Calculated properties

| Compound | Method | Remark | Result |
|---|---|---|---|
| gas-phase reaction MoH(NMe2)3 → Mo(NMe2)2 + HNMe2 | CCSD(T)//PBE0-D3(BJ) | not checked against measurements; the saddle lies below the separated products; a ground state's spin is unsure; the products need a change of spin | one-step activation enthalpy at 298 K 161.4 kJ/mol |
| gas-phase addition Nb((CH3)3CN)(N(CH3)2)3 + SiH4 → NbH(SiH3NC(CH3)3)(N(CH3)2)3 | PBE0-D3(BJ)//ωB97X-D3(BJ) | not checked against measurements | enthalpy of the singlet transition state relative to the separated reactants at 298 K 46.6 kJ/mol |